Formula; Symmetry; Theory; Work function [eV]
BaPtGe (100) surface; P213; r²SCAN; 2.90